[GGA-PBE] ordered Mg0.25Cd0.75S [R3m], uniaxially strained by +2.4% along [0001] (remark: doubtful: the differences between the cells may be largely numerical noise or rounding): direction-averaged hole mass mh (harmonic mean) = 0.424 mₑ